DFT results

trigonal VW3CN3(11-20) in #156, 5.7 Å slab
functional: r2SCAN
mean NN distance: 2.042 Å
distance between the top and bottom atomic planes of the slab: 4.155 Å
shortest interatomic distance: 1.930 Å

hexagonal TiCoGe(10-10) in #186, 6.9 Å slab
functional: LDA
WF: 4.63 eV